Simulation summary

When B1 Cs1 O8 P2 Zn1 (P-1) is calculated with PBE0@PBE, the computed Eg is 8.1 eV.

When a (11-20) slab of Hf1 N2 Ta1 (P-6m2) (6.1 Å film) is calculated with PET-OMat-S (machine-learned potential), the surface formation energy is 2.0 J/m2.

We ran optB86b-vdW on a (100) slab of In1 Lu2 Pd2 (P4/mbm) (7.5 Å film) and found that its computed Eg is 0.0 eV.

When a (001) slab of Al1 Nb4 Te8 (F-43m) (11.2 Å film) is calculated with PBE, the density of states within about 0.2 eV of the Fermi energy is 0.482 states/eV per atom.

We ran HSEsol on a neutral tellurium-on-germanium antisite defect (next to 6 Te) in Ge2 Se1 Sn1 Te2 (P3m1) (24-atom cell) (remark: doubtful) and found that its net μ_spin per cell is 2 μ_B and its highest spin moment of any atom is 0.553 μ_B.

When a neutral N vacancy (next to 5 Hf and 1 Ti) in Hf3TiN4 (Pmm2) (32-atom cell) is calculated with LDA, the density of states within about 0.4 eV of the Fermi energy is 0.335 states/eV per atom.

When zinc-blende tin carbide (F-43m) is calculated with PBE, the a is 5.079 angstrom, the ρ is 6.628 g/cm^3, the average distance from each atom to its closest neighbor is 2.199 angstrom and the mean separation ⟨d⟩ between carbon and its 4 closest neighbors is 2.199 angstrom.

When a (010) slab of Ba1 Ca2 F6 (Immm) (8.7 Å film) is calculated with PBE+D3, the E_vac − E_VBM is 7.1 eV.

We ran PBE on a neutral nickel vacancy in nickel (R-3m) (under +1.6% of biaxial strain in the (111) plane, 27-atom cell, from the pure elements) and found that its defect formation enthalpy ΔHf is 1.6 eV. Measurements on Ni (fcc, Fm-3m) find a vacancy formation energy of 1.58 eV.

We ran r2SCAN on a (0001) slab of 4H-silver (7.0 Å film) and found that its surface formation energy is 0.9 J/m2. Experiment gives Ag (Fm-3m) a mean surface energy of 1.14 J/m².

We ran PBE on a neutral copper-on-indium antisite defect in 2H-copper indium oxide (32-atom cell) and found that its average outward displacement of the defect's nearest neighbors is -0.057 angstrom and its largest host-atom relaxation distance is 0.077 angstrom.

When L10 MnGa (P4/mmm) is calculated with PBEsol, the density of states within about 0.2 eV of the Fermi energy is 0.483 states/eV per atom, the average vF is 5.041 10⁵ m/s, the spin polarization near the Fermi level is -28.65 % and the highest spin moment of any atom is 2.528 μ_B.